Formula & Space group & Case & Functional & Remark & Formation energy relative to the most stable Ar site in the extreme Mo-rich limit, where a native defect has zero formation energy [eV] & Formation energy relative to the most stable Ar site in the extreme Si-rich limit, where a native defect has zero formation energy [eV] & Formation energy relative to the most stable Ar site, at the midpoint of the chemical potential range [eV] \\
\hline
MoSi$_2$ (molybdenum silicide) & I4/mmm, No. 139 & off-center substitutional Ar at the Mo site & r2SCAN meta-GGA & not checked against measurements; may not be converged with the cell's size & 6.55 & 0.00 & 2.12 \\